Simulation summary

ωB97M-V//ωB97X-D3(BJ) gives gaseous InMe2Br (name: bromodimethylindium) an In 5p component of the MO hosting the attached electron after geometry relaxation of the anion of 41 %, an In 5s component of the MO hosting the attached electron after geometry relaxation of the anion of 24 %, a C 2p component of the MO hosting the attached electron after geometry relaxation of the anion of 12 %, a Br 4p component of the MO hosting the attached electron after geometry relaxation of the anion of 6 %, a weight of the relaxed anion's excess-electron orbital outside the span of the occupied free-atom shells of 9 % and an RMS orbital radius of the additional electron in the relaxed negative ion of 2.2 angstrom.